First-principles data

crystal	case	functional	remark	xx component of the bulk stress tensor at equal strain (x along the 5.08 Å in-plane cell vector, positive for tension) [GPa]	tension-positive in-plane stress of the strain-matched bulk at right angles to the 5.08 Å cell edge [GPa]	σ$_{12}$ magnitude for bulk material strained to match the film (axis 1 along the 5.08 Å cell edge, axis 2 in-plane) [GPa]	surface stress component parallel to the 5.08 Å lattice vector (positive = tensile) [N/m]	surface stress perpendicular to the 5.08 Å cell edge (tensile positive) [N/m]	magnitude of the surface shear stress along the 5.08 Å cell edge [N/m]
free-standing (100) slab of monoclinic (P21/c) ZrO$_2$ with 6 cation layers	at -3% biaxial strain, bare	r²SCAN+rVV10	not checked against measurements	-13.67	-7.59	0.01	2.05	-1.31	0.01